Calculated properties

When ScSbO4 in No. 65 (+5.4% shear strain between [001] and [010]) is calculated with PBE, the elastic strain energy is 8.085 meV atom⁻¹ and the shear stress σs is 3.900 GPa.
We ran PET-OMat-S (machine-learned potential) on ZnGa6SiN8 in No. 111 (+3.6% shear strain between [110] and [001]) and found that its elastic strain energy is 6.691 meV atom⁻¹ and its shear stress σs is 5.181 GPa.
We ran revPBE+D3(BJ) on GaBNP in No. 187 (+0.8% uniaxial strain along [11-20]) and found that its elastic strain energy is 1.066 meV atom⁻¹ and its axial stress under uniaxial loading (tensile positive) is 3.017 GPa.
We ran PBE+D3(BJ) on nevskite (bismuth monoselenide) in No. 164 (+1.5% biaxial strain in the (0001) plane, other dimensions held) and found that its elastic strain energy is 4.005 meV atom⁻¹ and its avg. in-plane stress (+ = tension) is 1.569 GPa.
When rutile titanium(IV) oxide in No. 136 (+3.6% biaxial strain in the (001) plane, other dimensions held) is calculated with Buckingham (force field), the elastic strain energy is 40.01 meV atom⁻¹ and the avg. in-plane stress (+ = tension) is 15.92 GPa.
When ordered Si0.5Ge0.5 in No. 9 (-3% biaxial strain in the (010) plane) is calculated with CHGNet 0.3.0 (machine-learned potential), the elastic strain energy is 7.926 meV atom⁻¹ and the avg. in-plane stress (+ = tension) is -2.090 GPa.
When CaF2-type cobalt disilicide (-0.5% biaxial strain in the (001) plane) is calculated with MACE-MPA-0 (machine-learned potential), the elastic strain energy is 0.354 meV atom⁻¹ and the avg. in-plane stress (+ = tension) is -0.833 GPa.
When MgZnCl4 in P-4m2 (+1% uniaxial strain along [110]) is calculated with PET-MAD-S 1.6+D3(BJ) (machine-learned potential), the elastic strain energy is 0.082 meV atom⁻¹ and the axial stress under uniaxial loading (tensile positive) is 0.121 GPa.
When NaMnO2 in P-1 (+0.5% uniaxial strain along [001]) is calculated with PET-OMat-S (machine-learned potential), the elastic strain energy is 0.132 meV atom⁻¹ and the axial stress under uniaxial loading (tensile positive) is 0.762 GPa.
When MgBiVO5 in No. 14 (+1.6% biaxial strain in the (001) plane) is calculated with PBEsol, the elastic strain energy is 2.585 meV atom⁻¹ and the avg. in-plane stress (+ = tension) is 2.022 GPa.
We ran LDA on 1T-hafnium(IV) selenide in No. 164 (+1.5% biaxial strain in the (0001) plane, other dimensions held) and found that its elastic strain energy is 5.011 meV atom⁻¹ and its avg. in-plane stress (+ = tension) is 2.226 GPa.
We ran SevenNet-l3i5 (machine-learned potential) on ZrTi5N6 in C2/m (-1% biaxial strain in the (001) plane) and found that its elastic strain energy is 3.112 meV atom⁻¹ and its avg. in-plane stress (+ = tension) is -5.006 GPa.
When FeNiB in No. 69 (-3% biaxial strain in the (010) plane) is calculated with MACE-MPA-0 (machine-learned potential), the elastic strain energy is 23.11 meV atom⁻¹ and the avg. in-plane stress (+ = tension) is -14.38 GPa.
We ran MACE-MPA-0 (machine-learned potential) on Ag3In4Sn in No. 6 (-1% uniaxial strain along [001]) and found that its elastic strain energy is 0.136 meV atom⁻¹ and its axial stress under uniaxial loading (tensile positive) is -0.177 GPa.
When ordered Ni3Ga0.5Al0.5 in No. 123 (+1% biaxial strain in the (001) plane) is calculated with PET-OMat-S (machine-learned potential), the elastic strain energy is 1.312 meV atom⁻¹ and the avg. in-plane stress (+ = tension) is 1.807 GPa.
When Ga3AlSb2As2 in No. 25 (+3% biaxial strain in the (100) plane, other dimensions held) is calculated with r2SCAN, the elastic strain energy is 20.43 meV atom⁻¹ and the avg. in-plane stress (+ = tension) is 4.045 GPa.
When ZrTi3O8 in Immm (+2% biaxial strain in the (001) plane, other dimensions held) is calculated with PET-OMat-S (machine-learned potential), the elastic strain energy is 15.74 meV atom⁻¹ and the avg. in-plane stress (+ = tension) is 10.65 GPa.
We ran PBE on ZnAl6SiN8 in No. 6 (+1.5% biaxial strain in the (010) plane, other dimensions held) and found that its elastic strain energy is 6.640 meV atom⁻¹ and its avg. in-plane stress (+ = tension) is 6.496 GPa.
When YHfC4 in No. 47 (-0.5% biaxial strain in the (001) plane) is calculated with PET-OMat-S (machine-learned potential), the elastic strain energy is 0.910 meV atom⁻¹ and the avg. in-plane stress (+ = tension) is -2.831 GPa.
When ordered Hf0.5Zr0.5Cl4 in No. 3 (-1.5% biaxial strain in the (001) plane) is calculated with PET-OMAD-S+D3(BJ) (machine-learned potential), the elastic strain energy is 1.476 meV atom⁻¹ and the avg. in-plane stress (+ = tension) is -0.653 GPa.
We ran r2SCAN0+D4 on diantimony trisulfide (Sb2S3) in No. 166 (-1.5% biaxial strain in the (0001) plane, other dimensions held) (remark: doubtful: it includes the strain energy of another functional's geometry) and found that its elastic strain energy is 6.244 meV atom⁻¹.
When ordered Sn0.5Ge0.5O2 in No. 65 (+3.6% shear strain between [001] and [010]) is calculated with PBEsol, the elastic strain energy is 3.357 meV atom⁻¹ and the shear stress σs is 2.763 GPa.
We ran PBE on Zn2SnGeO6 in No. 146 (+2% biaxial strain in the (0001) plane, other dimensions held) (remark: doubtful) and found that its elastic strain energy is 10.56 meV atom⁻¹.
We ran MACE-MPA-0 (machine-learned potential) on chalcopyrite CGSe (+3% biaxial strain in the (001) plane, other dimensions held) and found that its elastic strain energy is 15.11 meV atom⁻¹ and its avg. in-plane stress (+ = tension) is 3.305 GPa.